Simulation summary

r²SCAN+rVV10 gives a neutral vanadium vacancy (Vac_V) in N5 Nb4 V1 (#187) (calculated in a cell of 40 atoms) a density of states N(E) averaged over approximately E_F ± 0.4 eV of 0.259 states/eV per atom, a spin polarization near the Fermi level of 29.89 %, a net spin magnetization integrated over the cell of 1.744 μB and a largest on-site spin moment of 0.580 μB. HISS gives a F substitutional on O (F_O) (site 2 of 4) in Ir1 O8 Ti2 W1 (#35) (3.12% F doping) a density of states N(E) averaged over approximately E_F ± 0.4 eV of 0.128 states/eV per atom. DFT (r2SCAN) gives Co1 Fe1 Ni2 (#123) a density of states N(E) averaged over approximately E_F ± 0.4 eV of 0.590 states/eV per atom, a spin polarization near the Fermi level of -53.30 % and a largest on-site spin moment of 3.047 μB. TM predicts that a neutral Pt vacancy (site 2 of 4) in La2MnPt9 (P4/mmm) (24-atom cell) has a density of states N(E) averaged over approximately E_F ± 0.4 eV of 0.652 states/eV per atom, a spin polarization near the Fermi level of 8.50 %, a net spin magnetization integrated over the cell of 8.956 μB and a largest on-site spin moment of 3.916 μB. hybrid DFT (HSE06) gives a neutral W vacancy (site 1 of 3) in TaW5Mo2 (Pbam) (32-atom cell) a density of states N(E) averaged over approximately E_F ± 0.4 eV of 0.430 states/eV per atom. DFT (r2SCAN) gives Al2 Ni1 Ru2 Ti1 (#99) a density of states N(E) averaged over approximately E_F ± 0.4 eV of 0.362 states/eV per atom. DFT (r2SCAN) predicts that a neutral Al vacancy (V_Al) in Al1 Cu2 Y3 (#123) (calculated in a cell of 24 atoms) has a density of states N(E) averaged over approximately E_F ± 0.4 eV of 0.709 states/eV per atom. DFT (PBEsol) gives an Au substitutional on Co (Au_Co) in Al5 Co1 Rh4 (#123) (on 1 of 4 sublattice sites) a density of states N(E) averaged over approximately E_F ± 0.4 eV of 0.380 states/eV per atom, a spin polarization near the Fermi level of 1.84 %, a net spin magnetization integrated over the cell of 1.388 μB and a largest on-site spin moment of 0.496 μB. HSE12s predicts that V substituting for Sn in Ta3Sn (Pm-3n) (1 in 8) has a density of states N(E) averaged over approximately E_F ± 0.4 eV of 0.761 states/eV per atom. HISS gives a neutral Al vacancy (V_Al) in L21 ScAu₂Al (calculated in a cell of 32 atoms) a density of states N(E) averaged over approximately E_F ± 0.4 eV of 0.359 states/eV per atom. hybrid DFT (HSE06) predicts that Ga1 In2 Se1 Te2 (#5) has a density of states N(E) averaged over approximately E_F ± 0.4 eV of 0.329 states/eV per atom. DFT (PBEsol) predicts that Co1 Mn1 Ni6 Pd2 (#5) has a density of states N(E) averaged over approximately E_F ± 0.4 eV of 1.300 states/eV per atom, a spin polarization near the Fermi level of -46.87 %, a largest on-site spin moment of 3.252 μB and a mixing enthalpy with respect to Imm2 CoPdNi₃ and Imm2 MnPdNi₃ of -9.443 meV atom⁻¹. MS0 predicts that Ca1 Ir1 La1 Sr2 (#123) has a density of states N(E) averaged over approximately E_F ± 0.4 eV of 0.744 states/eV per atom. HISS predicts that a neutral Ti vacancy (V_Ti) (site 2 of 3) in Nb1 O8 Ti3 (#25) (calculated in a cell of 24 atoms) (remark: doubtful: a missing or small moment may come from starting with too little spin, or none) has a density of states N(E) averaged over approximately E_F ± 0.4 eV of 0.355 states/eV per atom. DFT (PBEsol) gives neutral Ge on the Si site (Ge_Si) (site 2 of 4) in ordered Si₀.₅Ge₀.₁₂₅Sn₀.₃₇₅ (#156) (calculated in a cell of 32 atoms) a density of states N(E) averaged over approximately E_F ± 0.4 eV of 0.105 states/eV per atom. OFR2 gives Ga1 La1 Rh1 (#129) a density of states N(E) averaged over approximately E_F ± 0.4 eV of 0.715 states/eV per atom. hybrid DFT (HSE06) gives a neutral Ca vacancy (V_Ca) (next to 1 Ca, 3 La and 12 Zn) in Ca3 La1 Zn8 (#143) (calculated in a cell of 36 atoms) a density of states N(E) averaged over approximately E_F ± 0.4 eV of 0.402 states/eV per atom. DFT (r2SCAN) gives a neutral La interstitial (Laᵢ) in Cu2 Ge4 La3 Pt2 (#71) (calculated in a cell of 33 atoms) a density of states N(E) averaged over approximately E_F ± 0.4 eV of 0.496 states/eV per atom. DFT (PBEsol) gives Al4 Ga2 Pt1 Y1 (#123) a density of states N(E) averaged over approximately E_F ± 0.4 eV of 0.238 states/eV per atom. HSE12 predicts that a neutral O interstitial in Cu6BiO8 (Fm-3m) (30-atom cell) has a density of states N(E) averaged over approximately E_F ± 0.4 eV of 0.355 states/eV per atom. hybrid DFT (HSE06) predicts that a Mo substitutional on Bi (Mo_Bi) in Bi1 Cu3 S4 (#31) (on 1 of 4 sublattice sites) has a density of states N(E) averaged over approximately E_F ± 0.4 eV of 0.373 states/eV per atom. mBEEF predicts that a neutral interstitial O atom (Oᵢ) in dimagnesium silicide (#129) (calculated in a cell of 24 atoms) has a density of states N(E) averaged over approximately E_F ± 0.4 eV of 0.189 states/eV per atom. AM05 predicts that CrB-type scandium monosilicide has a density of states N(E) averaged over approximately E_F ± 0.4 eV of 0.533 states/eV per atom. DFT (PBEsol) predicts that Au9 Ca2 Sn1 (#12) has a density of states N(E) averaged over approximately E_F ± 0.4 eV of 0.373 states/eV per atom.